DFT results

Q: What does rev-vdW-DF2 give for solid La(C13H28N3)3 (C13H28N3 has SMILES CC(C)N=C([N-]C(C)C)N(C(C)C)C(C)C) (molecular crystal, sp. gr. P21/c, Z(primitive) = 4, assumed isotypic with the Ce analogue)?
A: The average La-N bond distance is 2.531 Å, the shortest nonbonded H...H distance between molecules is 2.08 Å, the min. intermol. C-H dist. is 2.78 Å and the shortest nonbonded C...C distance between molecules is 3.46 Å.